| formula | case | functional | remark | quadrupole coupling C_Q of ¹⁷O [MHz] |
|---|---|---|---|---|
| a-InGaZnO$_{4}$ obtained at a quenching rate of 270 K ps⁻¹ | O atom (bonded to 3 Ga; 2.68 Å from the defect) at interstitial H (charge -1; as H on metal; nearest metals Ga at 1.6 Å, Ga at 2.3 Å, In at 2.5 Å, Ga at 3.0 Å and Ga at 3.2 Å) | LAK on r2SCAN geometries | such values missed their lab check; a learned potential made the glass; usually not the lowest form at this charge | 6.31 |